Calculated properties

When Pb_{Sn} in NiCuSn₂ in P-3m1, no. 164 (1-in-18 replacement) is calculated with DFT-PBEsol, the substitution energy is 0.7 eV.
When Au_{Cu} in MgCu₂In in P6₃/mmc, no. 194 (1-in-12 replacement) is calculated with MACE-MPA-0 (machine-learned potential), the substitution energy is -0.6 eV.
We ran DFT-PBEsol on Nb_{Ti} in TiCo₂Al in P4/mmm, no. 123 (1-in-8 replacement) and found that its substitution energy is 1.1 eV.
When Co_{Si} in orthorhombic BeSiN₂ (1-in-8 replacement) is calculated with DFT-PBEsol (remark: doubtful: the cell isn't fully relaxed), the substitution energy is 6.0 eV.
We ran PET-OMat-S (machine-learned potential) on W_{Hf} (site 1 of 2) in CaHf₃Pd₁₂ in P4/mmm, no. 123 (1-in-6 replacement) and found that its substitution energy is 3.9 eV.
We ran optB88-vdW on Ti_{In} (6-fold site) in brownmillerite Sr₂In₂O₅ (1-in-8 replacement) (remark: doubtful: it includes the strain energy of another functional's geometry) and found that its substitution energy is -4.6 eV.
When Au_{Pd} in ScPdP in P31m, no. 157 (1-in-9 replacement) is calculated with rMS-RPBEl (remark: doubtful: it includes the strain energy of another functional's geometry), the substitution energy is 1.1 eV.
When Cd_{In} in Mg₈Ag₂In in Imm2, no. 44 (1-in-4 replacement) is calculated with DFT-PBEsol, the substitution energy is 0.0 eV.
We ran r2SCAN+rVV10 on Zn_{Li} in LiMnBO₃ in P-6, no. 174 (1-in-6 replacement) (remark: not the ground state) and found that its substitution energy is 4.0 eV.
We ran MACE-MPA-0 (machine-learned potential) on Al_{Zn} in Mg₂ScZn in P4mm, no. 99 (1-in-8 replacement) and found that its substitution energy is 0.1 eV.
We ran DFT-r2SCAN on C_{N} in CaNiN in P4₂/mmc, no. 131 (1-in-8 replacement) and found that its substitution energy is 1.9 eV.
When Li_{Ga} in SrMgZnGa₂ in I-4m2, no. 119 (1-in-10 replacement) is calculated with DFT-HSE06, the substitution energy is 1.0 eV.
When F_{B} in MoAlB₄ in Immm, no. 71 (1-in-16 replacement) is calculated with DFT-PBEsol, the substitution energy is 0.6 eV.
When As substituting for N in Ga4Al2N3P3 in R3 (1 in 6) is calculated with DFT (LDA) (remark: doubtful: it includes the strain energy of another functional's geometry), the substitution energy is 0.3 eV.
We ran DFT (LDA) on Mn_{Fe} in FeAl₆ in Cmcm, no. 63 (1-in-4 replacement) (remark: doubtful: it includes the strain energy of another functional's geometry) and found that its substitution energy is 0.2 eV.
We ran DFT-HSE06 on Al_{Pd} in TaPd₂ in Immm, no. 71 (1-in-18 replacement) (remark: doubtful: it includes the strain energy of another functional's geometry) and found that its substitution energy is -0.1 eV.
We ran DFT-PBEsol on Sb_{Te} (site 2 of 3) in SnSiTe₃ in P-1, no. 2 (1-in-18 replacement) (remark: doubtful) and found that its substitution energy is 0.9 eV.
When Sn_{W} in ω-WB₂ (1-in-16 replacement) is calculated with PET-OMat-S (machine-learned potential), the substitution energy is 5.4 eV.
When La_{Sr} in SrTaNO₂ in I4cm, no. 108 (1-in-8 replacement) is calculated with DFT-r2SCAN, the substitution energy is -0.3 eV.
We ran DFT-PBEsol on Si_{Tl} in KTlTe₅ in Cm, no. 8 (1-in-4 replacement) and found that its substitution energy is 1.3 eV.
We ran DFT-r2SCAN on Pd_{Co} in MnCo₂CSn in P4/mmm, no. 123 (1-in-12 replacement) (remark: doubtful) and found that its substitution energy is 0.3 eV.
When Hf_{W} in WCrCo₂ in P4/mmm, no. 123 (1-in-8 replacement) is calculated with r2SCAN+SOC, the substitution energy is -0.1 eV.
We ran PET-OMAD-S (machine-learned potential) on In_{Mg} (14-fold site) in Mg₄Rh₂AuCu in R-3m, no. 166 (1-in-16 replacement) and found that its substitution energy is 0.0 eV.
We ran DFT (LDA) on Ag substituting for Cu in WPd3Cu2 in P4/mmm (1 in 8) (remark: doubtful: it includes the strain energy of another functional's geometry) and found that its substitution energy is 0.4 eV.